First-principles data

At the LDA level, triclinic ordered Ba$_{0.5}$Sr$_{0.5}$HBr$_2$ (P1) (ordered, space group P1, 67% unlike pairs) (remark: doubtful: it includes the strain energy of another functional's geometry) shows a formation energy of -2.00 eV/atom.
According to HSE06, ZnSiP2 (Aem2) has a computed electronic band gap of 0.87 eV. Experiment gives ZnSiP2 (I-42d) a band gap of 2.08 eV (300 K, pseudodirect, reflectance spectra).
At the r²SCAN level, trigonal CuAu$_2$In$_2$ (P$\bar{3}$m1) shows a formation energy of -0.17 eV/atom.
According to MACE-MPA-0 (machine-learned potential), trigonal VPtS$_4$ (P$\bar{3}$m1) (remark: doubtful: it includes the strain energy of another functional's geometry) has a formation energy of -0.53 eV/atom.
At the WC level, LaBiCu2O4 (P-3m1) shows a formation energy of -1.57 eV/atom.
At the PBEsol level, tetragonal Sc$_3$Au$_2$Zn (P4/mmm) shows an electronic DOS in a window of about ±0.2 eV centered on the Fermi energy of 0.783 states/eV per atom, a G$_H$ of 41.35 GPa, a polycrystalline Young's modulus (Hill) of 109.5 GPa, a C$_{11}$ of 137.4 GPa, a C$_{12}$ of 87.39 GPa and a C$_{13}$ of 89.42 GPa.
At the PET-OMat-S (machine-learned potential) level, rhombohedral HfInSe$_2$ (R$\bar{3}$m) shows a wavenumber of the lowest-lying optical phonon at the Brillouin zone centre (negative if imaginary) of 19.64 cm^-1.
According to MACE-MPA-0 (machine-learned potential), tetragonal Pd$_2$InSn (P4/mmm) (remark: without LO-TO splitting) has a highest optical phonon frequency at Γ of 152 cm^-1.
According to HSE06, monoclinic HfVO$_4$ (C2/m) has a unit-cell edge length a of 12.65 Å, a b lattice parameter of 3.854 Å, a unit-cell parameter c of 6.618 Å, a mass per unit volume of 6.319 g/cm³, an average nearest-neighbour interatomic distance of 1.876 Å and a conventional unit cell angle β of 107.1 degrees.
At the r²SCAN level, rhombohedral ordered Sn$_{0.4}$Ge$_{0.6}$S$_{0.2}$Se$_{0.8}$ (R3m) shows a computed electronic band gap of 0.39 eV.
According to PBEsol, InGeP (R3m) has a mean atomic volume of 22.0 Å³ per atom.
At the MS1 level, orthorhombic MnAl$_2$Ge (Cmcm) (FM state) (remark: doubtful) shows a mean atomic volume of 14.6 Å³ per atom.